When a Ga atom (bonded to 5 O; to 6 O without the defect; 3.97 Å from the defect) at an O vacancy (charge +2; the missing O was bonded to 1 In, 1 Ga and 1 Zn; nearest metals In at 2.1 Å, Zn at 2.2 Å, Ga at 2.4 Å, Zn at 2.9 Å and Zn at 3.0 Å) in amorphous InGaZnO4 is calculated with DFT (r2SCAN) (remark: not checked against measurements; a learned potential made the glass; without the cell's charged background, about 0.2 eV higher per unit of positive charge; with the core hole its sign may differ), the initial-state Ga 1s binding-energy shift (relative to its element's mean in the defect-free film) is 0.13 eV and the initial-state Ga 1s binding-energy shift (relative to the same atom without the defect) is 0.21 eV.